DFT results

When Sr6BiAlB6O18 (R-3) is calculated with r²SCAN, the rms displacement of Sr along c at 298 K is 0.087 Å, the root-mean-square displacement of strontium perpendicular to the c axis at 298 K is 0.087 Å, the rms displacement of Bi along c at 298 K is 0.071 Å, the root-mean-square displacement of bismuth perpendicular to the c axis at 298 K is 0.081 Å, the rms displacement of Al along c at 298 K is 0.066 Å and the root-mean-square displacement of aluminum perpendicular to the c axis at 298 K is 0.072 Å.